compound  functional  remark  result
individual ruthenium atom adsorbed on W(110) bearing a (2×1) adlayer of oxygen in threefold-coordinated hollows at half-monolayer coverage  r2SCAN+rVV10  -  distance to the closest W atom at the transition state for the easiest surface hop 2.30 Å; saddle-point height over the outermost atom of the clean surface, lowest-energy hopping path 0.74 Å; Bader charge in the transition state (TS) of the easiest hop -0.22 e; adatom local spin magnetic moment, magnitude, by Hirshfeld analysis at the saddle of the minimum-barrier hop 0.99 Bohr magnetons
single Mo adatom on a 2-ML pseudomorphic W film on Mo(110)  r2SCAN+rVV10  the added element's arrangement is assumed  distance to the closest W atom at the energetically most favorable site 2.44 Å; zad − z_top(clean) at the lowest-energy site 1.85 Å; Bader charge q in the most favorable site -0.09 e; adatom local spin magnetic moment, magnitude, by Hirshfeld analysis at the energetically most favorable site 0.00 Bohr magnetons
single Cu adatom on Ru(0001) covered by one pseudomorphic W layer  r2SCAN+rVV10  the added element's arrangement is assumed  distance to the closest W atom at the transition state for the easiest surface hop 2.49 Å; saddle-point height over the outermost atom of the clean surface, lowest-energy hopping path 2.04 Å; Bader charge in the transition state (TS) of the easiest hop -0.10 e; adatom local spin magnetic moment, magnitude, by Hirshfeld analysis at the saddle of the minimum-barrier hop 0.00 Bohr magnetons
one Ru atom adsorbed on two W monolayers grown pseudomorphically on Ta(110)  r2SCAN+rVV10  the added element's arrangement is assumed  distance to the closest W atom at the energetically most favorable site 2.41 Å; zad − z_top(clean) at the lowest-energy site 1.72 Å; Bader charge q in the most favorable site -0.69 e; adatom local spin magnetic moment, magnitude, by Hirshfeld analysis at the energetically most favorable site 0.00 Bohr magnetons
isolated W adatom on the clean (001) surface of tetragonal β-Mo2N-type W2N  rev-vdW-DF2  the adatom is metastable, as it's lower once it enters or rearranges the surface; the surface is metastable, as it has a lower form  distance to the closest W atom at the energetically most favorable site 2.55 Å; zad − z_top(clean) at the lowest-energy site 1.36 Å; Bader charge q in the most favorable site -0.12 e; adatom local spin magnetic moment, magnitude, by Hirshfeld analysis at the energetically most favorable site 0.00 Bohr magnetons